compound, symmetry, method, magnetization M [Bohr magnetons per atom]
Zr4Ni, C2/m, r2SCAN, 0.00